Calculated properties

| crystal | symmetry | case | functional | remark | result |
|---|---|---|---|---|---|
| Ga2 In2 P1 Sb3 | Cmm2 | (1,1) superlattice | r2SCAN+SOC | - | density of states within about 0.4 eV of the Fermi level 0.030 states/eV per atom |
| HgPbO3 | R-3c | - | DFT-PBEsol | - | volume 14 Å³ per atom |
| Mg4 S1 Se2 Te1 | I-42m | - | HSE06@PBE | - | calculated band gap 3.2 eV |
| rhodochrosite (MnCO3) | R-3c | - | DFT (LDA) | not the ground state | magnetic moment 1.0 μB per atom |
| FePdNi2 | Pmm2 | - | AM05 | - | calculated band gap 0.0 eV |
| ordered InSe0.5S0.5 | - | sheet, bilayer, 180° twist, Se on top of S | PBE+D3(BJ) | doubtful | electron affinity 4.9 eV |
| C4 Cd1 Hg1 In2 Sc2 | P-4m2 | (1,1) superlattice | MACE-MPA-0 (machine-learned potential) | - | volume 18 Å³ per atom |
| Cd2Zn2TeSe2S | R3m | 1 + 1 superlattice | SevenNet-l3i5+D3(BJ) (machine-learned potential) | - | bulk modulus 52 GPa |
| Cd1 I2 | - | sheet | revPBE+D3(BJ)+SOC | - | electron affinity 3.7 eV |
| Bi2 Se2 Te1 | - | sheet, bilayer, parallel stacking, Se over Se | DFT (LDA) | - | electron affinity 5.1 eV |
| WS2 | - | sheet | SCAN | doubtful: it includes the strain energy of another functional's geometry | formation energy -0.8 eV per atom |
| Al2 C2 Cr2 Mo1 Nb1 | P3m1 | (2,2) superlattice | PET-OMat-S (machine-learned potential) | - | volume 13 Å³ per atom |
| Ti2PdZn | P4/mmm | - | DFT (r2SCAN) | doubtful: it includes the strain energy of another functional's geometry | formation energy -0.3 eV per atom |
| S1 Se2 Te1 Zn4 | Pm | (2,2) superlattice | PBE0 | - | calculated band gap 2.5 eV |
| La2Pt2SiGe | Imm2 | 1 + 1 superlattice | PET-OMat-S (machine-learned potential) | - | elastic Debye temperature 184.2 K |
| TaWMo2As4 | Pmm2 | - | SevenNet-l3i5 (machine-learned potential) | - | formation energy -0.2 eV per atom |